According to r²SCAN with HSE06 band edges, F on O's site in Li2Mg2(SO4)3 (Pbcn) (site 8d at 0.06 0.45 0.64, in the growth that favours it most) has a formation energy with Fermi level at valence band top (charge +1) of -1.45 eV, a formation energy with Fermi level at valence band top (charge 0) of 1.11 eV and a formation energy with Fermi level at valence band top (charge -1) of 4.99 eV.
According to HSE, the Mg–O complex (Mg(B)–O(N)) in c-boron nitride (remark: shallow levels aren't counted) has an only stable charge of 0 e.
According to r²SCAN+rVV10, orthorhombic Br2O3TeZn2 (Pccn, #56) has a layer thickness between outermost nuclei of 6.49 Å, a layer spacing in the crystal of 7.99 Å and a shortest contact between layers of 3.32 Å.
According to r²SCAN with HSE06 band edges, Al on Ca's site in Ca3Al2O6 (I4/mmm) (site 2a at 0 0 0, in the growth that favours it most) has a formation energy with Fermi level at valence band top (charge +1) of -1.50 eV, a formation energy with Fermi level at valence band top (charge 0) of 2.20 eV and a formation energy with Fermi level at valence band top (charge -1) of 6.70 eV.
According to r²SCAN, the C–Ge complex (C(Al)–Ge(Al)) in α-aluminium oxide has a transition level above valence band (+2/+1) of 3.47 eV and a transition level above valence band (+1/0) of 3.99 eV.
According to r²SCAN, the (110) surface of B2 VRu (Pm-3m) (ending in VRu over VRu) has a work function of 4.80 eV.
At the r²SCAN with HSE06 band edges level, a vacant Te site (Va(Te)) in monoclinic Cu2Ga2S3Te (C2, #5) (remark: further charges may be stable) shows a unpaired electrons (charge +2) of 0.00, a unpaired electrons (charge 0) of 0.00, a unpaired electrons (charge -1) of 1 and a unpaired electrons (charge -2) of 0.00.
According to r²SCAN, the (10-17) face of rhombohedral ordered Sr0.5Ca0.5O (R-3m, #166) (terminated by half a plane of Sr over O, from the bulk band edges) has an ionization energy of 3.46 eV.
According to r²SCAN, the (10-10) face of trigonal KNaTeO3·3H2O (P31c, #159) (terminated by 2 O over H) has an outer atoms move out from slab middle (O) of 0.03 Å.
According to r²SCAN, the (100) surface of CmPt2 (Fd-3m) (ending in 2 Pt over Cm and, on the other side, ending in Cm over 2 Pt) has a mean surface energy of 1.74 J/m² and a mean tensile surface stress averaged over directions of 1.7 N/m.
According to r²SCAN, V migration by the interstitial mechanism in SiO2 (α-quartz, charge +2, unpaired electrons: 3) (remark: this method missed its lab check) has a migration barrier (along [0 0 1]) of 0.46 eV.
At the r²SCAN level, a neutral vacant Y site (Va(Y)) in monoclinic O12Ru2Y5 (C2/m, #12) (under Y-rich conditions, 4i site with fractional coordinates 0.31, 0, 0.67) shows a unrelaxed formation energy of 14.66 eV and a change of net moment of 1 μB.